monoclinic W2TiRuO8 in P2/m, no. 10 / DFT-LDA (remark: doubtful: it includes the strain energy of another functional's geometry) / formation energy -2.33 eV/atom
NbCo2Ga in P4/mmm / revPBE (remark: doubtful: it includes the strain energy of another functional's geometry) / formation energy -0.18 eV/atom
trigonal NbReSTe3 in P3m1, no. 156 / DFT-LDA (remark: doubtful: it includes the strain energy of another functional's geometry) / formation energy -0.25 eV/atom
tetragonal Hg2MgSeTe2 in I-4m2, no. 119 / GGA-PBE / formation energy -0.39 eV/atom